Calculated properties

- LaRh2B2N [I4/mmm]: DFT (r2SCAN) formation energy -1.1 eV per atom
- trigonal ZrNb2WS8 [No. 156]: optPBE-vdW formation energy -1.2 eV per atom
- Cd4HgS2Se3 [R3m]: optB88-vdW (remark: doubtful: it includes the strain energy of another functional's geometry) formation energy -0.5 eV per atom
- Cd4Al [Immm]: DFT (LDA) formation energy 0.1 eV per atom
- NbC [Cmcm]: RPA@r²SCAN formation energy -0.3 eV per atom [lab value: NbC (face-centred cubic, Fm-3m): formation enthalpy = -140.6 kJ/mol, or -0.7286 eV/atom]
- tetragonal Ca2YZn3 [No. 123]: hybrid DFT (HSE06) (remark: doubtful: it includes the strain energy of another functional's geometry) formation energy -0.2 eV per atom
- TaAu3 [I4/mmm]: N12 formation energy 0.1 eV per atom
- LaNiP [I41md]: DFT (PBEsol) formation energy -1.2 eV per atom
- MgBeGe2As4 [I-4]: PBEsol+D3 formation energy -0.2 eV per atom
- orthorhombic Ti2WAl5 [No. 47]: hybrid DFT (HSE06) formation energy -0.3 eV per atom
- tetragonal ZrPd8 [No. 139]: r²SCAN+SOC formation energy -0.4 eV per atom
- monoclinic AlGa3N3P [No. 8]: DFT (PBEsol) formation energy -0.5 eV per atom